We ran PBE+D2 on alpha-cristobalite silicon dioxide (remark: doubtful: it includes the strain energy of another functional's geometry) and found that its formation energy is -2.81 eV/atom. In the lab, SiO2 (P43212) shows a formation enthalpy of -909.5 kJ/mol (α-cristobalite, 298 K).
We ran r2SCAN meta-GGA on Mn₃Ni₃GeP₂ (P-6) (remark: doubtful: it includes the strain energy of another functional's geometry) and found that its formation energy is -0.52 eV/atom.
We ran PBE+U on LiVO3 (C2/c) and found that its formation energy is -2.42 eV/atom.
We ran DFT-LDA on PbSi₃C₂Ge₂ (P3m1) (remark: doubtful: it includes the strain energy of another functional's geometry) and found that its formation energy is 0.27 eV/atom.